Simulation summary

Calculations on distorted-rutile NbO2 in I41/a, #88 with r2SCAN yield a G of 91 GPa and an elastic modulus (E) of 242 GPa. When it is measured, the shear modulus is 97.7 GPa (tetragonal, 298 K, Hill average from single-crystal constants, ultrasonic pulse).

With r2SCAN, we obtain for Fe2Co3Si in P-3m1, #164 a volume per atom of 11.1 A^3/atom.

Calculations on Li24Nb7TcO32 in Cm, #8 with HSE06 yield a calculated band-gap energy of 2.04 eV.

With r2SCAN+rVV10, we obtain for Cs2Se2 in Immm, #71 a G of 2 GPa and an elastic modulus (E) of 6 GPa.

Calculations on Mg3Cd8Zn4SnTe16 in I-4, #82 with HSEsol yield a volume per atom of 32.8 A^3/atom.

Calculations on Gd2Hg in I4/mmm, #139 with r2SCAN yield a site magnetic moment (max.) of 7.48 Bohr magnetons, a μ0M of 2.19 T, a magnitude of the spin polarization at the Fermi level of 14 % and a ferromagnetic stabilization energy relative to the lowest competing magnetic order of 41 meV per magnetic atom.

Calculations on a (103)-oriented ThCr2Si2-type SrPd2Sb2 surface in I4/mmm, #139 with r2SCAN yield a surface energy γ of 0.53 J/m2.

Calculations on Sn3Te4 in R-3m, #166 with r2SCAN yield a minimum anti-site pair energy of 1.14 eV.